First-principles data

Task: estimate the r2SCAN+rVV10 result for antipolar orthorhombic (Pbca) HfO2 with Sc on 12.5% of the cation sites and compensating vacancies on 3.12% of the O sites (clamped to the polar phase's (111) plane at 0% biaxial strain, in its own lowest orientation, one quasi-random Hf28Sc4O62 cell).
Answer: average Bader charge of Sc 2.13 e, average Bader charge of Hf 2.72 e and average Bader charge of O -1.37 e

Task: estimate the r2SCAN+rVV10 result for Hf0.5Zr0.5O2, tetragonal, S.G. P42/nmc, cation sites 12.5% Sc and 6.25% W (zero external stress, random alloy modelled by one Hf13Zr13Sc4W2O64 SQS) (remark: the tetragonal cell is distorted, and is tetragonal only on average).
Answer: average Bader charge of Sc 2.13 e, average Bader charge of Hf 2.73 e, average Bader charge of Zr 2.70 e, average Bader charge of W 3.14 e and average Bader charge of O -1.33 e

Q: What does r2SCAN+rVV10 give for ZrO2:(Sc,Cl) in the polar Pca2₁ phase, 6.25% cation-site Sc and 3.12% anion-site Cl (zero external stress, random alloy modelled by one Zr30Sc2O62Cl2 SQS)?
A: The average Bader charge of Sc is 2.08 e, the average Bader charge of Zr is 2.68 e, the average Bader charge of O is -1.34 e and the average Bader charge of Cl is -0.70 e.

Task: estimate the r2SCAN+rVV10 result for polar orthorhombic (Pca21) HfO2 with Sc on 6.25% of the cation sites and compensating vacancies on 1.56% of the O sites (epitaxially strained to the (111) plane of the polar phase at +3% biaxial strain, in its own lowest-energy orientation, single Hf30Sc2O63 SQS).
Answer: average Bader charge of Sc 2.12 e, average Bader charge of Hf 2.73 e and average Bader charge of O -1.37 e